Task: estimate the r2SCAN result for the Sn-on-Si substitutional defect at a C11b MoSi2 (112)/[1-10] symmetric tilt boundary (boundary loaded with 1.22 solute atoms per nm²).
Answer: minimum Sn-Si distance 2.59 Å, minimum Sn-Mo distance 2.77 Å, q_Bader(Sn solute) 0.33 e and normal expansion relative to the clean grain boundary 0.03 Å

Task: estimate the r2SCAN result for Sn substituting for Co at the Σ11 (113)[1-10] symmetric tilt grain boundary in fluorite CoSi2 (boundary loaded with 1.07 solute atoms per nm²).
Answer: minimum Sn-Si distance 2.58 Å, minimum Sn-Co distance 2.64 Å and normal expansion relative to the clean grain boundary 0.15 Å

Task: estimate the r2SCAN result for Sn substituting for Si at the (011) twin boundary in C54 TiSi2 (3.53 solute atoms per nm², with a the shortest axis and c the longest).
Answer: minimum Sn-Si distance 2.66 Å, minimum Sn-Ti distance 2.69 Å, q_Bader(Sn solute) -0.36 e and normal expansion relative to the clean grain boundary 0.17 Å